Simulation summary

diamond cubic Si, defect pair of aluminum at a substitutional site and gold at a substitutional site ($\mathrm{Al_{Si}}$–$\mathrm{Au_{Si}}$), charge +1, spin 1/2, about Cs symmetry, nucleus: Si with 4 Si at 2.35 to 2.36 Å, 3.74 Å from the atom with the most spin, mean of 2 alike / HSE06 (remark: the isotropic part lacks core polarization) / smallest-magnitude principal value of the ²⁹Si hyperfine tensor -7.91 MHz / ²⁹Si principal hyperfine coupling constant (intermediate in magnitude) -8.40 MHz / largest-magnitude principal value of the ²⁹Si hyperfine tensor -21.4 MHz